Compound	Symmetry	System	Method	Remark	Result	experimental value
ordered Ga<sub>0.5</sub>Al<sub>0.5</sub>N	No. 8	oxygen substitutional on nitrogen (site 4 of 6), 1-in-18 replacement	MACE-MPA-0+D3(BJ) (machine-learned potential)	-	ΔE<sub>sub</sub> -1.99 eV	-
TiMnGa<sub>2</sub>	No. 47	(1 1 0)-oriented surface, 6.6 Å thin film	PBEsol	-	net spin moment 0.59 Bohr magnetons per atom	-
CuPt-ordered In<sub>0.5</sub>Ga<sub>0.5</sub>Sb	No. 160	(11-20)-oriented surface, 8.9 Å thin film	LDA	-	E<sub>vac</sub> − E<sub>CBM</sub> 4.10 eV	-
PbSn<sub>4</sub>Se<sub>5</sub>	No. 139	(1 0 0)-oriented surface, 8.5 Å thin film	LDA	-	surface energy γ 0.41 J/m2	-
Al	No. 225	(3 1 1)-oriented surface, 8.5 Å thin film	LDA	-	work function φ 4.08 eV	Al (Fm-3m): work function = 4.26 eV
SrCo<sub>2</sub>P<sub>2</sub>	No. 139	-	PBEsol	-	net spin moment 0.14 Bohr magnetons per atom	-
Mo<sub>3</sub>CrN<sub>4</sub>	No. 187	neutral molybdenum vacancy defect (site 1 of 2), supercell of 32 atoms	r2SCAN	-	density of states N(E) averaged over approximately E<sub>F</sub> ± 0.4 eV 0.500 states/eV per atom	-
Ge<sub>2</sub>Ti<sub>2</sub>Te<sub>5</sub>	No. 164	aluminum substitutional on germanium, x_Al = 25%	rev-vdW-DF2	doubtful	density of states N(E) averaged over approximately E<sub>F</sub> ± 0.4 eV 0.702 states/eV per atom	-